Within PET-MAD-S 1.6 (machine-learned potential), BN (P6̄m2) (remark: doubtful: it includes the strain energy of another functional's geometry) is found to have a structural energy difference relative to the P63/mmc form of -6.71 meV per atom.